[r2SCAN+rVV10//rev-vdW-DF2] elementary step CH3CH2OH* ⟶ CH3CH2O* + H* on a Ru(0001) surface precovered with 2,4-dimethylpentadienyl (C7H11) at 1.3 nm⁻², 1.59 nm² cell, dmpd: 2,4-dimethylpentadienyl (remark: the same calculation in rev-vdW-DF2 missed its lab check on clean surfaces' barriers; the clean surface's cell may differ in width): ΔEa,app (covered − clean), with gas-phase reference states = 0.02 eV